Q: What does r2SCAN+rVV10 give for CaNdBi [I4/mmm]?
A: The shear modulus is 26 GPa and the Young's modulus is 65 GPa.

Q: What does r²SCAN give for HgNi₂Ca [Pmma, orthorhombic]?
A: The shear modulus is 40 GPa and the Young's modulus is 102 GPa.

Q: What does r2SCAN+rVV10 give for ZrCs₄Te₄ [P4₂/nmc, tetragonal]?
A: The shear modulus is 4 GPa and the Young's modulus is 10 GPa.

Task: estimate the r2SCAN+rVV10 result for Sn₇RhAg₁₆Te₈S₁₆ [P1, triclinic].
Answer: shear modulus 12 GPa and Young's modulus 33 GPa

Q: What does r²SCAN give for Sc2S [P63/mmc]?
A: The shear modulus is 54 GPa and the Young's modulus is 132 GPa.

Q: What does r²SCAN give for Rh₄HoSi₂ [Pnma, orthorhombic]?
A: The shear modulus is 76 GPa and the Young's modulus is 203 GPa.

Q: What does PBEsol give for NiMg₁₆Sr₇P₁₆ [Cm, monoclinic]?
A: The shear modulus is 38 GPa and the Young's modulus is 93 GPa.

Task: estimate the r²SCAN result for RhNbTa₄ [Cmmm, orthorhombic].
Answer: shear modulus 90 GPa and Young's modulus 237 GPa

Q: What does r2SCAN+rVV10 give for Ti₃Pb₂O₈ [C2/m, monoclinic]?
A: The shear modulus is 41 GPa and the Young's modulus is 107 GPa.

Q: What does r²SCAN give for Y₂AsO [Pmmn, orthorhombic]?
A: The shear modulus is 51 GPa and the Young's modulus is 129 GPa.

Task: estimate the r²SCAN result for ScZr2Ni [Cmcm].
Answer: shear modulus 37 GPa and Young's modulus 98 GPa

Q: What does r²SCAN give for LiGe₃SbTe₅ [R3m, rhombohedral]?
A: The shear modulus is 14 GPa and the Young's modulus is 38 GPa.